Calculated properties

Crystal & Case & Theory & Remark & Result \\
\hline
GaP(110) (clean surface) & reaction H2S(g) → SH* + H* (dissociative adsorption; SH goes to the Ga atom and H to the P atom) at two bonded surface atoms (bare Ga and bare P), in-plane supercell area of 1.25 nm² & r2SCAN+rVV10 & this method missed its lab check on barriers & reaction barrier with respect to the adsorbed initial state 0.87 eV; energy of the transition state with respect to the infinitely separated reactants -0.09 eV; E$_a$,rev 1.15 eV \\
Cl-covered Si(001)-2×1, with one P atom just under the site & reaction SiCl2(g) + Cl* → SiCl3* (insertion in a surface bond) at a surface Si atom, 2.36 nm² cell & RPBE//r2SCAN+rVV10 & not checked against measurements & E$_a$,fwd, largest local-minimum-to-saddle rise 0.84 eV; TS energy vs. separated reactants 1.00 eV; reverse activation barrier, largest minimum-to-saddle rise 1.25 eV \\